Compound, Space group, Case, Theory, Result
RuNi2Al3, No. 164, "Ge_Al defect (next to 6 Ni and 2 Ru), 1 out of 18", r2SCAN+rVV10, ΔE_sub 1.2 eV
HfTi2Ga2(100) surface, No. 127, t_film = 7.2 Å, HISS, calculated E_gap 0.0 eV